First-principles data

At the RPA@r2SCAN level, CuTa3 (space group P4/mmm) shows an E_form of 0.09 eV atom⁻¹.
At the TM level, ZrHfO4 (space group Pmn2_1) shows an E_form of -3.56 eV atom⁻¹.
At the DFT (r2SCAN) level, SnSiGe2 (space group Pmn2_1) shows an E_form of 0.08 eV atom⁻¹.
At the DFT (r2SCAN) level, SnCr2Ge3 (space group Amm2) shows an E_form of 0.35 eV atom⁻¹.
According to hybrid DFT (HSE06), Al5NAs2PSb (space group Cm) has an E_form of -0.54 eV atom⁻¹.
According to DFT (PBEsol), La2NiAg (space group R3m) has an E_form of -0.14 eV atom⁻¹.
At the DFT (PBEsol) level, Hg2SrGe2 (space group I4/mmm) shows an E_form of -0.29 eV atom⁻¹.
According to mBEEF, Zr2InAs (space group R3m) has an E_form of -0.75 eV atom⁻¹.
According to PET-OMAD-S (machine-learned potential), Ta3TiV2N6 (space group P-6) has an E_form of -1.29 eV atom⁻¹.
At the r2SCAN+rVV10 level, ZnZrO3 (space group R-3) shows an E_form of -2.83 eV atom⁻¹.
At the DFT (PBEsol) level, GaIn2As3 (space group I-4m2) shows an E_form of -0.22 eV atom⁻¹.
At the DFT (r2SCAN) level, V2SiSb3 (space group P-4m2) shows an E_form of -0.01 eV atom⁻¹.
According to DFT (PBEsol), Ni4Y3La (space group Cm) has an E_form of -0.38 eV atom⁻¹.
At the r2SCAN-L level, NiCo2Ta (space group P4/mmm) shows an E_form of -0.24 eV atom⁻¹.
At the BLYP level, Al2Ga3InSb6 (space group P3m1) shows an E_form of -0.26 eV atom⁻¹.
As measured, KH2N (P21/m) has a formation enthalpy of -128.9 kJ/mol (single crystal, 298 K). At the DFT (PBEsol) level, KH2N (space group P2_1/m) shows an E_form of -0.40 eV atom⁻¹.
At the DFT (LDA) level, Zr3NiO (space group Cmcm) (remark: doubtful: it includes the strain energy of another functional's geometry) shows an E_form of -1.47 eV atom⁻¹.
At the r2SCAN+D3(BJ) level, KBrCl2 (space group P6_3/mmc) shows an E_form of -1.27 eV atom⁻¹.
According to WC, HgLi2SiSe3Te (space group Cm) (remark: doubtful: it includes the strain energy of another functional's geometry) has an E_form of -0.63 eV atom⁻¹.
At the PET-MAD-S 1.6+D3(BJ) (machine-learned potential) level, Hg4SSe2Te (space group I-42m) shows an E_form of -0.23 eV atom⁻¹.
At the MS-PBEl level, CsKAg2Te2 (space group P-3m1) shows an E_form of -0.69 eV atom⁻¹.
At the r2SCAN+D3(BJ) level, RhLiF4 (space group Cmmm) shows an E_form of -2.26 eV atom⁻¹.
At the r2SCAN+SOC level, Ag2ZnSiS2Se2 (space group C2) shows an E_form of -0.52 eV atom⁻¹.
At the LAK level, SrTaPt (space group P4/nmm) shows an E_form of -0.52 eV atom⁻¹.
At the r2SCAN+SOC level, Ir4ZrHf3Ca2 (space group C222) shows an E_form of -0.82 eV atom⁻¹.
At the DFT (PBEsol) level, ScGe2GaSeS4 (space group Cm) shows an E_form of -0.73 eV atom⁻¹.
According to WC, Cs3OI (space group Pm-3m) has an E_form of -1.30 eV atom⁻¹.
According to PET-OMat-S (machine-learned potential), Hf2CrN (space group Immm) has an E_form of -0.68 eV atom⁻¹.
At the DFT (r2SCAN) level, CsRbAu2Cl2F4 (space group Cm) shows an E_form of -1.70 eV atom⁻¹.
According to DFT (r2SCAN), P2SSe2 (space group Immm) has an E_form of 0.16 eV atom⁻¹.
At the WC level, PbGe3 (space group P-4m2) shows an E_form of 0.18 eV atom⁻¹.
At the PET-OMat-S (machine-learned potential) level, BaRbSb (space group P6_3/mmc) shows an E_form of -0.57 eV atom⁻¹.